{"compound": "ordered Cd0.25Hg0.25Zn0.5Se", "space_group": "#111", "method": "MS-B86bl", "hole mass (harmonic mean over directions) [m_e]": 0.147}
{"compound": "PtNO2F6", "space_group": "Cmmm", "method": "r2SCAN+D3(BJ)", "remark": "doubtful: two programs disagree under rVV10", "lattice constant a [Å]": 6.662}
{"compound": "Cs2H4Mg", "space_group": "#139", "system": "under biaxial strain of +2.4% in the (100) plane", "method": "GLLB-SC", "calculated smallest direct gap [eV]": 6.568}
{"compound": "Ca9SeTe2", "space_group": "#12", "method": "r²SCAN", "lowest optical phonon at the zone centre (negative if imaginary) [cm⁻¹]": 48.75}
{"compound": "ordered Mg0.5Cd0.5S", "space_group": "#7", "method": "RS-DDH", "calculated band gap [eV]": 3.2}
{"compound": "F6InNaSn", "space_group": "#149", "system": "(0001) in-plane biaxial strain of +1%, no out-of-plane cell relaxation", "method": "HSE06", "remark": "without LO-TO splitting", "highest zone-center phonon [cm⁻¹]": 554}
{"compound": "ordered BaMgAl2.5Ga0.5", "space_group": "#21", "method": "LDA", "volume [Å³ per atom]": 24}
{"compound": "Br5ClCsIn2Y", "space_group": "#1", "method": "HSE06", "formation energy [eV per atom]": -1.6}
{"compound": "LaNi4Sr", "space_group": "#216", "method": "PBEsol", "remark": "without LO-TO splitting", "highest zone-center phonon [cm⁻¹]": 218}
{"compound": "ordered Al2CS0.5Se0.5", "space_group": "#82", "method": "LDA", "hole mass (harmonic mean over directions) [m_e]": 0.429}
{"compound": "NiV", "space_group": "#11", "system": "-0.8% uniaxial deformation along [010]", "method": "HSE12s", "volume [Å³ per atom]": 11}
{"compound": "AlCu", "space_group": "#191", "system": "uniaxial ε_[1-100] = +2.4%, ε_⊥ = 0", "method": "HSEsol", "lowest optical phonon at the zone centre (negative if imaginary) [cm⁻¹]": 80.34}
{"compound": "HfS4Se2Sn2", "space_group": "#8", "method": "HSE06+D3(BJ)", "calculated band gap [eV]": 1.1}
{"compound": "BaCdO2", "space_group": "#166", "method": "PBEsol", "electron effective mass [electron masses]": 0.27}
{"compound": "In2TaTi3", "space_group": "#123", "system": "under 5 GPa pressure", "method": "r²SCAN", "volume [Å³ per atom]": 18}
{"compound": "CuLu3O6", "space_group": "#2", "system": "uniaxial ε_[100] = +3%, ε_⊥ = 0", "method": "PBEsol", "remark": "without LO-TO splitting", "highest zone-center phonon [cm⁻¹]": 615}